Calculated properties

Compound	Symmetry	Theory	Remark	Mixing energy relative to NaCu3ZrSe2S2 and NaCu3ZrTe2S2 in the Cmm2 structure [meV/atom]
Cu3NaS2SeTeZr	Cm, monoclinic	SevenNet-l3i5 (machine-learned potential)	doubtful: the cell and its end members may not have kept one structure	-6.749